Computed values

Crystal	Space group	Case	Theory	Remark	Hole mass (harmonic mean over directions) [m_e]
YSc3Ga2N6	P3m1, trigonal	-	PBEsol	doubtful: the gap is so narrow that the bands may be inverted	0.500
Al2Ga4P3As3	P1	-1% uniaxial strain along [010]	r2SCAN+D3(BJ)-ATM	doubtful: the result may have an error that comes from the set-up or the analysis	0.238
BAl7N8	P3m1, trigonal	-	PBE	-	0.906
NaLi2Sc3N3Cl3	Cm, monoclinic	-	PBEsol	doubtful	4.686
BiSeI	Pnma, orthorhombic	uniaxial [010] strain of +0.8%	LDA	doubtful	0.696
Hf2SnO6	P-3m1, trigonal	7.5 GPa	PBEsol	-	0.962
YAl4BN6	P3m1, trigonal	-	PBEsol	-	0.952
ordered Ba0.5Sr0.5HfO3	P4/mmm, tetragonal	+2% (100) biaxial strain	PBE	doubtful	1.354